DFT results

formula	space group	theory	remark	ΔH_mix relative to MnPdTe4 (P2/m) and MnPtTe4 (P2/m) [meV atom⁻¹]
Mn2PdPtTe8	C2/m	BEEF-vdW	doubtful: it includes the strain energy of another functional's geometry	0.578